1. tetragonal ZrWCoSi2 (space group I-4m2), Mn_W, site fraction 1/5: PBEsol+DMFT highest long-lived on-site d-electron moment in the paramagnetic (PM) phase 2.044 Bohr magnetons, maximum short-time (τ = 0) d-shell moment 2.564 Bohr magnetons
2. cubic CrIr3 (space group Pm-3m), Pt_Ir, site fraction 1/24: PBEsol+DMFT highest long-lived on-site d-electron moment in the paramagnetic (PM) phase 1.187 Bohr magnetons, maximum short-time (τ = 0) d-shell moment 2.322 Bohr magnetons
3. delafossite YCuO2 (space group R-3m), Nb_Cu, 25% Nb-doped: PBEsol+DMFT (remark: doubtful: the cells may differ in a second way, such as a distortion that only some of them made, so their differences needn't come from the stated change) highest long-lived on-site d-electron moment in the paramagnetic (PM) phase 1.866 Bohr magnetons, maximum short-time (τ = 0) d-shell moment 2.165 Bohr magnetons
4. Te4O9 (space group R-3), Cu substituting for Te (6-fold site), 1 in 8: PBEsol+DMFT highest long-lived on-site d-electron moment in the paramagnetic (PM) phase 0.000 Bohr magnetons, maximum short-time (τ = 0) d-shell moment 0.869 Bohr magnetons